DFT results

OH-covered a-SiO2 with 4.1 OH sites per nm², reaction (O)2Ta(NMe2)3* + H2O → (O)2Ta(NMe2)2(OH)* + HNMe2 (co-reactant's ligand exchange; following O-H* + Ta(NMe2)5 → O-Ta(NMe2)4* + HNMe2 and then O-H* + O-Ta(NMe2)4* → (O)2Ta(NMe2)3* + HNMe2; the grafted Ta is bonded to two O of the surface), calculated in a cell of 1.45 square nanometers by RPBE//r²SCAN+rVV10 (remark: r2SCAN+rVV10 missed its lab check on barriers; a higher saddle may lie on the way; one patch of a glass that a learned potential made) -> activation energy from the adsorbed state 0.67 eV, transition-state energy relative to the separated reactants 0.40 eV, ΔE‡_rev (adsorbed products → TS) 1.11 eV, overall Ea (max. rise from any state to a later state, incl. desorption) 0.67 eV
BF3 on the clean bixbyite In2O3(111) surface, adsorbed as the whole molecule, 0.56 per square nanometre by HSE06-D3//r²SCAN+rVV10 (remark: not checked against measurements) -> adsorption energy, negative when adsorption is favourable -2.03 eV
HfO2 (hafnium(IV) oxide) in Pca21, scandium-for-hafnium substitution paired with a vacant oxygen site (ScHf–VO), charge +2, spin 1/2, on the O site with 3 Hf at a mean 2.10 Å, about C1 symmetry, nucleus: O with 4 Hf at 2.14 to 2.21 Å, 2.69 Å from the atom with the most spin by r²SCAN on HSE06 geometries (remark: the electron may be partly the host's own; in a test radical the isotropic part was over 25% off the all-electron value) -> ¹⁷O hyperfine coupling (Axx + Ayy + Azz)/3 -2.24 MHz, axial component of the ¹⁷O hyperfine tensor, (A∥ − A_iso)/2 -3.97 MHz
theta-aluminum(III) oxide, hafnium-for-aluminum substitution paired with a silicon-for-aluminum substitution (HfAl–SiAl), charge +1, spin 1/2, on the Al site with 4 O at a mean 1.77 Å and the Al site with 6 O at a mean 1.93 Å, about Cs symmetry, nucleus: O with 3 Al at 1.78 to 1.84 Å, 3.14 Å from the atom with the most spin by r²SCAN on HSE06 geometries (remark: this charge is never the stable one) -> ¹⁷O CQ 3.32 MHz, spin density integrated over the atom's Voronoi cell 0.085 electrons
surface-bound atomic oxygen on platinum (111), weakest-bound of 7 O_ads per cell (14.8 nm⁻²), lowest-energy site, the rest coadsorbed by rev-vdW-DF2 (remark: metastable, as a structure with a displaced host atom lies over 1 eV lower) -> largest O-induced displacement of a host atom (all O atoms in the cell combined) 0.05 Å, total strain energy of the substrate in the simulation cell, arising from all its O atoms 0.29 eV
2H-MoS2 in P63/mmc, P on S's site next to a vacancy of Mo, 2H polytype, at the measured lattice, charge -3, atom: P with 3 S at 2.08 to 2.60 Å and 2 Mo at 2.47 Å, part of the defect by HSE06 ΔSCF on r²SCAN geometries (remark: such values missed their lab check, which had only other elements; an unsure alignment) -> P 2p core-level binding energy shift relative to substitutional P on the S site in charge state -1 0.61 eV
molecular O2 interstitial defect in amorphous InGaO (In/Ga = 3/1), next to a void, where at charge 0 it settles as molecular O2 in the triplet state, both O atoms lacking bonds to metal cations by DD-PBE0 (remark: a learned potential made the glass; not checked against measurements, and a related check on crystals missed; one site in one model) -> transition level (2-/0) below Ec 0.62 eV, acceptor level (1-/0) below Ec 0.74 eV, double acceptor level (2-/1-) below Ec 0.50 eV
amorphous InGaZnO4, O atom (bonded to 2 In, 1 Ga and 1 Zn; 3.32 Å from the defect) at an O vacancy with one H 2.6 Å away (charge -1; as H on metal; the missing O was bonded to 1 In, 1 Ga and 1 Zn; the metals nearest to the vacant site are In at 1.5 Å, Ga at 1.6 Å, Ga at 2.6 Å, Ga at 3.5 Å and Ga at 3.6 Å) by LAK on r²SCAN geometries (remark: such values missed their lab check; a learned potential made the glass; the structure isn't a minimum in HSE06; metals trap two of the electrons, and in HSE06 such forms are almost never as stable as charge +1) -> NQCC C_Q for ¹⁷O 1.10 MHz
AlN (aluminium nitride), scandium-for-aluminum substitution paired with a zirconium-for-aluminum substitution (ScAl–ZrAl), charge -1, spin 1, about Cs symmetry, nucleus: Al with 4 N at 1.84 to 1.90 Å, 3.19 Å from the atom with the most spin, mean of 2 alike by HSE06 -> ²⁷Al nuclear quadrupole coupling constant (NQCC) -3.01 MHz, ηQ 0.89, spin density integrated over the atom's Voronoi cell 0.007 electrons, s-orbital spin population in the atom's PAW sphere 0.001 electrons, spin-up minus spin-down p occupation in the atom's PAW sphere 0.002 electrons
Al-for-Mo substitution at the commensurate interface of tetragonal MoSi2(110) with two-layer graphene, 1 solute atom/0.71 nm², supercell matching 4:13 surface cells, rotation θ = 13.9°, ε(graphene) = 2.1%, 1.8% by rev-vdW-DF2 (remark: the same calculation in r2SCAN missed its lab check; an idealized interface, with no sites tried inside the graphene) -> Rice-Wang change in work of separation per solute atom, solute on the MoSi2 fracture surface (negative if embrittling) -0.12 eV
H adatom on the mixed Ru/Si-terminated (110) surface of CsCl-type RuSi with 5.1 I per nm² preadsorbed, 0.97 nm² of surface per periodic cell by r²SCAN+rVV10//rev-vdW-DF2 (remark: the same calculation in rev-vdW-DF2 missed its lab check on clean surfaces; the layer rearranges into a higher form than its reference, and a lower one may exist) -> ΔE_form, H2(g) reference 0.12 eV, change in adsorption energy relative to the clean surface (positive = weaker binding) 0.40 eV
MoN (molybdenum mononitride) in Pnma, Ca dissolved, Δμi ≤ 0 and vacancy E_f ≥ 0 as the only bounds on the rich limits, no limits from other compounds by optB86b-vdW on r²SCAN geometries (remark: the same calculation in r2SCAN missed its lab check; the perfect host can distort, which makes this less sure; this route is in doubt) -> Q (V_Mo mechanism, equilibrium, Mo-rich, from the most stable site) 3.74 eV, equilibrium activation energy Q for diffusion via Mo vacancies in the N-rich limit, measured from its lowest-energy site 2.67 eV